Computed values

Within rev-vdW-DF2, CH3C(O)NCH adsorbed on Cu(111) is found to have a net Bader charge of the adsorbate of -0.68 e, a work function shift on adsorption at 1 adsorbate per 0.9 nm² of -0.99 eV and a highest harmonic wavenumber of the adsorbate of 3070 cm^-1.
Within r2SCAN+rVV10, BF₃ adsorbate on the clean (0001) surface of ruthenium (undissociated, 0.99 molecules/nm²) is found to have a net Bader charge of the adsorbate of -0.44 e and a ΔΦ_ads of 0.06 eV.
WOCl₄ adsorbed at the bare (100) facet of TiN (undissociated, 0.86 molecules/nm²) was studied in r2SCAN+rVV10, where its net Bader charge of the adsorbate equals -1.29 e and its ΔΦ_ads equals 2.05 eV.
Within r2SCAN+rVV10, SiF2 adsorbed on α-cristobalite SiO2(101) with 4.9 single silanols per nm² (coverage 0.61 per nm², intact) (remark: at best metastable, as a reacted form is lower in r2SCAN+rVV10) is found to have a net Bader charge of the adsorbate of -0.01 e and a ΔE_vac on adsorption of 0.20 eV.
Within rev-vdW-DF2, CHCHCHCC adsorbed on the Si-terminated CoSi₂(111) surface precovered with 16.1 Si atoms/nm² (1.12 nm² surface supercell) is found to have a net Bader charge of the adsorbate of -3.07 e, a work-function difference between the surface with and without the adsorbate of -0.61 eV and a highest harmonic wavenumber of the adsorbate of 3074 cm^-1.
SiF4 adsorbed on bare cubic TaN(100), distorted (coverage 0.65 per nm², intact) was studied in r2SCAN+rVV10 (remark: partly dissociated, with a bond stretched by over 18%; the thin slab distorts; the surface is metastable, as it has a lower form), where its net Bader charge of the adsorbate equals -1.11 e and its ΔΦ_ads equals 0.75 eV.
Within r2SCAN+rVV10, HBr adsorbed on a bare Si₀.₅Ge₀.₅(100) slab, p(2×2), dimers buckled (undissociated, 0.82 molecules/nm²) (remark: one random arrangement of the alloy; at best metastable, as a reacted form is lower in r2SCAN+rVV10) is found to have a net Bader charge of the adsorbate of -0.14 e and a ΔE_vac on adsorption of 0.21 eV.
Within r2SCAN+rVV10, O₃ on p(2×2)-O/Ir(111), 0.25 ML O in fcc hollows (undissociated, 0.98 molecules/nm²) (remark: at best metastable, as a reacted form is lower in r2SCAN+rVV10) is found to have a net Bader charge of the adsorbate of -0.78 e and a ΔΦ_ads of 0.17 eV.
Within r2SCAN+rVV10, InCl₃ adsorbate on the clean (111) surface of rhodium (undissociated, 1.01 molecules/nm²) (remark: at best metastable, as a reacted form is lower in r2SCAN+rVV10) is found to have a net Bader charge of the adsorbate of -0.42 e and a ΔΦ_ads of 0.05 eV.
Within rev-vdW-DF2, adsorbed BH₂ on Mo(110) with preadsorbed Br at 6.2 atoms/nm² (1.12 nm² surface supercell) is found to have a net Bader charge of the adsorbate of -0.59 e, a work-function difference between the surface with and without the adsorbate of 0.08 eV and a highest harmonic wavenumber of the adsorbate of 2524 cm^-1.
SiMe4 adsorbed on β-Si3N4(0001) with 6.0 OH and 6.0 NH per nm² (undissociated, 0.67 molecules/nm²) was studied in r2SCAN+rVV10 (remark: the surface is metastable, as it has a lower form), where its net Bader charge of the adsorbate equals 0.01 e and its ΔE_vac on adsorption equals -0.13 eV.
CH3CH(CH3)NC(CH2)NC(CH3)CH3 adsorbed on Ni/Si-terminated NiSi(111) was studied in rev-vdW-DF2, where its net Bader charge of the adsorbate equals -1.96 e, its work function shift on adsorption at 1 adsorbate per 1.54 nm² equals -0.91 eV and its highest harmonic wavenumber of the adsorbate equals 3118 cm^-1.
Within r2SCAN+rVV10, acetylacetone (enol) adsorbed on bare monoclinic HfO2(-111) (undissociated, 0.76 molecules/nm²) (remark: at best metastable, as a reacted form is lower in r2SCAN+rVV10) is found to have a net Bader charge of the adsorbate of -0.10 e and a ΔE_vac on adsorption of -0.48 eV.
Within r2SCAN+rVV10, NMe3 adsorbed on bare Si(100), with buckled dimers (p(2×2)) (coverage 0.85 per nm², intact) is found to have a net Bader charge of the adsorbate of -0.04 e and a ΔE_vac on adsorption of -1.18 eV.
1,2,4-triazole adsorbed on hydroxylated α-Al2O3(0001), with 15.3 bridging OH per nm² (undissociated, 0.73 molecules/nm²) was studied in r2SCAN+rVV10, where its net Bader charge of the adsorbate equals -0.02 e and its ΔE_vac on adsorption equals 0.57 eV.
AlH(iPr-amd) adsorbed on Al/Ni-terminated NiAl(110) (iPr-amd: N,N'-diisopropylacetamidinate) was studied in rev-vdW-DF2, where its net Bader charge of the adsorbate equals 0.70 e, its work function shift on adsorption at 1 adsorbate per 1.64 nm² equals -1.07 eV and its highest harmonic wavenumber of the adsorbate equals 3092 cm^-1.
atomic Cl adsorbed on GaN(10-10), with one NH2 on each top Ga and one H on each top N (coverage 1.01 per nm²) was studied in r2SCAN+rVV10, where its net Bader charge of the adsorbate equals -0.79 e, its ΔE_vac on adsorption equals 0.76 eV and its modulus of the adsorbate's Hirshfeld-projected spin magnetic moment equals 0.00 μB.
Within rev-vdW-DF2, CCC adsorbed on Si-terminated TaSi2(10-12) (remark: the surface itself rearranges) is found to have a net Bader charge of the adsorbate of -2.58 e, a work function shift on adsorption at 1 adsorbate per 1.53 nm² of -0.09 eV and a highest harmonic wavenumber of the adsorbate of 1584 cm^-1.
Within r2SCAN+rVV10, MeCHO adsorbed on hydroxylated anatase TiO2(001), with 4.7 terminal OH per nm² (undissociated, 0.78 molecules/nm²) (remark: the real surface's reconstruction is left out; at best metastable, as a reacted form is lower in r2SCAN+rVV10) is found to have a net Bader charge of the adsorbate of 0.06 e and a ΔE_vac on adsorption of -0.73 eV.
Within rev-vdW-DF2, SiFI₂* on Si-terminated PtSi(011) (setting with b < a < c) is found to have a net Bader charge of the adsorbate of -0.15 e, a work function shift on adsorption at 1 adsorbate per 1.58 nm² of -0.03 eV and a highest harmonic wavenumber of the adsorbate of 830 cm^-1.